bare amorphous InGaZnO4, B atom (in BCl2; bonded to 2 Cl, and to O of the surface) of reacted BCl3 (split into BCl2 (on O and Zn) and Cl (on Ga)), coverage 0.86 per nm² by HSE06 ΔSCF on r2SCAN+rVV10 geometries (remark: not checked against measurements; one small patch, and a learned potential made the glass; other products may be lower) → ΔBE(B 1s) vs. gas-phase BCl₃ (reference B bonded to 3 Cl) -1.00 eV